Simulation summary

HSE06 gives a V_La[0] center (11-fold site) in Ga2AgLa2 (C2/m) (30-atom supercell) a density of states within about 0.4 eV of the Fermi level of 0.609 states/eV per atom.